Within DFT-r2SCAN, a single GeSe sheet adopting the SnS crystal structure (at -2% biaxial strain, in a form that is relaxed from a start with the two planes slid opposite ways, and the metals close together between the chalcogens, on the polar form's lattice) (remark: not checked against measurements; the gap closes away from the polar form, so it's sensitive to the k-mesh) is found to have an E − E$_{polar}$ of -51.32 meV per 4-atom cell.
Within r2SCAN+rVV10, a SnS-type SiGeSeTe monolayer in which Si and Se sit on the upper side and Ge and Te on the lower side (lowest form kept from a search in a 2×2 cell, on the polar form's lattice, space group P1) (remark: not checked against measurements; the gap closes away from the polar form, so it's sensitive to the k-mesh; only roughly relaxed, and may have returned to the polar or another known form) is found to have an E − E$_{polar}$ of -154.00 meV per 4-atom cell.